Compound	Case	Theory	Remark	Critical recoil energy for the Hf to be ejected as HfClO$_{2}$ [eV]
initially bare amorphous HfO$_{2}$, then with 0.8 HCl per nm² added	recoil ejection of HfCl from the surface, kick along the outward normal to the group HfCl as a whole, which has 5 Hf-O bonds to the surface and whose Hf lies 2.21 Å below the highest atom, 1.19 nm² cell at 0 K	r2SCAN molecular dynamics	not checked against measurements; may be off, as the trajectory didn't conserve energy well; a learned potential made the glass; the threshold for a recoil of one of its atoms alone could be quite different	24.7